First-principles data

| Crystal | System | Functional | Remark | Log10 of the Eyring rate per bond in s⁻¹ (80 °C, 1 mol/L of etchant) |
|---|---|---|---|---|
| Si(SiH3)3-Br + H2O (aqueous Si-Br cleavage assisted by HF, cluster model of halogen-etched Si) | 3 extra explicit H2O, [etchant] = 1 M, associative pathway | PBE0-D3(BJ)/SMD//B3LYP-D4 | this method missed its lab check; the change with temperature is unreliable; rough, as its top isn't a saddle | 5.1 |